Formula	Space group	Theory	Formation energy [eV/atom]	experimental value
Li7N2F	R-3m	HSE06	-0.85	-
monoclinic O4PoPt	P21/c	r2SCAN+rVV10	-0.89	-
tetragonal Mn2NaOP	P4mm	r2SCAN	-1.08	-
ZnF2	P3221	PBE0	-2.40	ZnF2 (P42/mnm): formation enthalpy -764 kJ/mol, or -2.64 eV/atom (298 K)
Pd6Ga2Si	P-62m	PBE	-0.65	-
orthorhombic sodium beryllium nitride NaBeN	Cmce	r2SCAN	-0.75	-
monoclinic thulium iridium gallium boride TmIr4Ga2B	P2/m	r2SCAN	-0.61	-
orthorhombic BGe2MoV5	Amm2	r2SCAN	-0.42	-